r2SCAN predicts that Fe₄₁Co₂₅B₃₄ metallic glass (at.%) (remark: a learned potential made the glass) has a ρ of 7.386 g/cm^3, a mean coordination number ⟨r⟩ of 11.8, a bond length (mean) of 2.360 angstrom and a formation energy of -0.0440 eV atom⁻¹.